Zr-doped β-Ga2O3 (C2/m, 2.5% of Ga sites substituted, 9.5×10²⁰ cm⁻³), neutral dopant in a periodic supercell, site coordinated by 6 O, undoped r2SCAN lattice parameters, without SOC by TASK on r2SCAN geometries (remark: not checked against measurements) => number of free electrons donated by each dopant atom 1
C2H5* dissociation to CH3CH* + H* at the (211) surface of rhodium by optB88-vdW//rev-vdW-DF2 (remark: the same calculation in rev-vdW-DF2 missed its lab check) => E_a from the adsorbed reactant 0.34 eV
ordered Hf0.5Zr0.5O2 in Pc, F at the O position paired with an O monovacancy (F_O–V_O), polar orthorhombic phase, Hf and Zr in alternate (001) planes, charge 0, spin 1/2, on the O site with 2 Hf and 1 Zr at a mean 2.11 Å and the O site with 2 Hf and 2 Zr at a mean 2.19 Å, about C1 symmetry, nucleus: Zr with 6 O at 2.07 to 2.25 Å, with the most spin by PBEsol on HSE06 geometries (remark: hardly checked against measurements for such a metal; the orbital term is left out, and may be large; the isotropic part lacks core polarization) => axial hyperfine parameter b of ⁹¹Zr (defined by A∥ = a + 2b) -8.99 MHz
bare Co(0001), reaction Hf(NMe2)4 → Hf(NMe2)3* + NMe2* (Hf(NMe2)4 = tetrakis(dimethylamido)hafnium) at a full inhibitor layer of (dimethylamino)trimethylsilane (bound by SiMe3(NMe2) → SiC5H14N* + ½ H2; 2.0 per nm²), less one molecule per cell,, 1.47 nm² cell, gas at 10 Pa by transition-state theory on r2SCAN+rVV10 (remark: not checked against measurements; an unconfirmed saddle; the inhibitors move aside, over an unknown barrier; the product can fall back, so it assumes a further step that takes 1 s; with estimated vibrations) => log₁₀ of the net reaction rate per surface site (s⁻¹) at 150 °C, side reactions ignored 3.2, log₁₀ of the net reaction rate per surface site (s⁻¹) at 250 °C, side reactions ignored -0.9, log₁₀ of the net reaction rate per surface site (s⁻¹) at 350 °C, side reactions ignored -3.7
CHNH adsorbed on Co/Si-terminated CoSi(100) by RPBE//rev-vdW-DF2 (remark: the same calculation in rev-vdW-DF2 missed its lab check) => energy of formation from CH4(g), NH3(g) and H2(g) 1.82 eV
Si, Y substitutional (Y_Si), spin magnetic moments of 0 and 1 μB in charge states +1 and 0, respectively by DD-r2SCAN (remark: such values missed their lab check) => PL FWHM (0 K, electron capture, initial charge +1) 0.03 eV
bare copper(111), Co(CO)3(NO) adsorbed, slab cell with a surface area of 0.88 nm² by rev-vdW-DF2//r2SCAN+rVV10 (remark: this method missed its lab check on desorption) => molecular E_ads, negative for exothermic adsorption -0.48 eV
amorphous mixed oxide of indium, gallium and zinc in the atomic proportions 2:1:1, Zn atom (bonded to 4 O; to 5 O without the defect; 1.96 Å from the defect) at an O vacancy holding one H (charge +1; as H on metal; the missing O was bonded to 1 In, 1 Ga and 2 Zn; nearest metals In at 1.9 Å, Zn at 2.0 Å, Zn at 2.1 Å, Ga at 2.2 Å and Ga at 3.6 Å) by LAK on r2SCAN geometries (remark: such values missed their lab check; a learned potential made the glass) => zinc-67 quadrupolar coupling C_Q 27.9 MHz
RhCl(PF3)2 + HI → RhHClI(PF3)2 (gas phase, oxidative addition) by r2SCAN-D4 on a saddle from the learned potential OrbMol-v2 (remark: not checked against measurements; DFT didn't confirm this saddle) => saddle-point electronic energy relative to the reactant asymptote on the singlet PES (step 2 of 2) -91.7 kJ/mol
B-Ta2O5, B at the Ta position (B_Ta) by HSE06 hybrid DFT (remark: the host's gap is unsure) => ε(3+/+) − E_v 1.24 eV, E_c − ε(3+/+) 3.52 eV
an O vacancy with added S near the interface of amorphous HfO2 on amorphous In3GaZn2O8, 0.1 Å into the amorphous HfO2 from interface 1 by HISS (remark: one site in one model; a lower structure may be missing; not checked against measurements) => energy required to remove the S atom to a free atom, with the Fermi level at the CBM of amorphous In3GaZn2O8 3.27 eV
NH2NH* dissociation to NH2N* + H* at the (110) surface of tungsten by r2SCAN+rVV10//rev-vdW-DF2 (remark: not checked against measurements) => reaction energy at infinite separation of the adsorbed species -0.81 eV
bare (100) face of TiN, surface Ti atom (bonded to H and 5 N; 0.1 Å above the adsorbate-free surface's top heavy atom) beside reacted tBuCOOH (split into C5H9O2 (on Ti) and H (on Ti)), coverage = 0.86/nm2 by r2SCAN on r2SCAN+rVV10 geometries (remark: other products may be lower) => ground-state partial charge on Ti from Bader analysis 1.89 e, QTAIM charge of Ti in the presence of the core hole, including the hole's charge 1.51 e
CaAuAl in Pnma, at the r2SCAN equilibrium geometry, lattice constants ordered b < a < c by PBEsol + Boltzmann transport with a constant mean free path (remark: the same calculation in r2SCAN missed its lab check) => weak-field ordinary Hall coefficient at 295 K with the magnetic field along the a axis 0.075 ×10⁻¹⁰ m³/C, low-field Hall coefficient R_0 for H ∥ b at T = 295 K -2.33 ×10⁻¹⁰ m³/C, ordinary Hall coefficient R_0 in the low-field limit (T = 295 K, H ∥ c, negative for electrons) 0.664 ×10⁻¹⁰ m³/C, low-field ordinary Hall constant at 295 K, averaged over field directions (positive if hole-like) -0.529 ×10⁻¹⁰ m³/C
organosilica glass (SiCOH) with Si:CH3 = 3:1 (model composition Si30C10O55H30), reaction Si-CH3 + H2O → Si-OH + CH4 of one molecule with one Si-CH3 bond, scission of one 1.83 Å bond chosen for its low-energy product, with 3 O and 1 C around the attacked silicon and 3 H and 1 Si around the leaving carbon, whose other bonds lie 109°, 112° and 113° from it by r2SCAN+rVV10 (remark: the glass is a bond-switching model) => ZPE(pre-reaction complex) − ZPE(free molecule) − ZPE(empty glass) 0.11 eV, ZPE(TS) − ZPE(free gas) − ZPE(empty glass) -0.04 eV, zero-point vibrational energy correction to ΔE_rxn (from the separated molecule and glass, by-product taken out to the gas phase) 0.02 eV
a-Al2O3 surface, F surface density 7.2 nm⁻², reaction Al* + F* + H2(g) → AlH* + HF(g) at a top Al atom (originally bonded to 2 O and 2 F), A = 1.11 nm² per surface cell by rev-vdW-DF2//r2SCAN+rVV10 (remark: not checked against measurements; one patch of a glass that a learned potential made; the surface is metastable, as it has a lower form) => ΔE_uptake of the ligand 1.68 eV